Computed values

Be2Ru (10-10) surface (P6_3/mmc, #194), d_slab = 7.5 Å; r2SCAN+SOC; density of states within about 0.2 eV of the Fermi level 0.672 states/eV per atom
MgGeO3, (110) film, about 8 Å thick, with Se for the outermost O; LDA; density of states within about 0.2 eV of the Fermi level 0.100 states/eV per atom
CrRu3 (0001) surface (P6_3/mmc, #194), d_slab = 10.6 Å; GGA-PBEsol; density of states within about 0.2 eV of the Fermi level 1.216 states/eV per atom; spin polarisation near the Fermi level 8.36 %; largest spin moment on one atom 1.377 μB
Ni4AgAl5 (1 1 0) surface (P4/mmm, #123), d_slab = 8.1 Å; BEEF-vdW; density of states within about 0.2 eV of the Fermi level 0.457 states/eV per atom
LaRhIn (10-10) surface (P-62m, #189), d_slab = 6.5 Å; HSE; density of states within about 0.2 eV of the Fermi level 0.555 states/eV per atom
AuGa (P63/mmc); r2SCAN+SOC; density of states within about 0.2 eV of the Fermi level 0.322 states/eV per atom; mean Fermi velocity 10.84 10⁵ m/s
Ti2Nb3Ru5 (1 0 0) surface (C2/m, #12), d_slab = 6.5 Å; HSEsol; density of states within about 0.2 eV of the Fermi level 0.626 states/eV per atom
CaZr4Zn5 (1 1 0) surface (P4/mmm, #123), d_slab = 4.7 Å; vdW-DF-C09; density of states within about 0.2 eV of the Fermi level 1.076 states/eV per atom
BaPd2Sb2, (100) thin film, about 7 Å thick, with platinum in place of the outermost palladium; vdW-DF3-opt1; density of states within about 0.2 eV of the Fermi level 0.646 states/eV per atom
SrMgZn (1 0 0) surface (P4/nmm, #129), d_slab = 9.0 Å; HSE03 (remark: doubtful); density of states within about 0.2 eV of the Fermi level 0.698 states/eV per atom
ScIrCoIn (F-43m); r2SCAN+rVV10; density of states within about 0.2 eV of the Fermi level 0.358 states/eV per atom; mean Fermi velocity 2.901 10⁵ m/s
Ca3MgIn (Cmcm), (001) surface, 5.4 Å film; GGA-PBEsol; density of states within about 0.2 eV of the Fermi level 0.866 states/eV per atom
layered perovskite Sr2VO4 (1 0 0) surface, d_slab = 7.6 Å; HSE; density of states within about 0.2 eV of the Fermi level 0.054 states/eV per atom; spin polarisation near the Fermi level 100 %; largest spin moment on one atom 1.120 μB
CoPd3Ni3 (Imm2), (010) surface, 8.9 Å film; GGA-PBEsol; density of states within about 0.2 eV of the Fermi level 1.428 states/eV per atom; spin polarisation near the Fermi level -72.11 %; largest spin moment on one atom 2.028 μB
CaMgAuIn (Cmc2_1, #36); TM; density of states within about 0.2 eV of the Fermi level 0.430 states/eV per atom
TiTaO4, (010) thin film, ≈11-Å-thick layer with the outermost O substituted by Se, indices in the ordered crystal's lattice basis; r²SCAN; density of states within about 0.2 eV of the Fermi level 0.141 states/eV per atom; spin polarisation near the Fermi level 97.63 %; largest spin moment on one atom 0.772 μB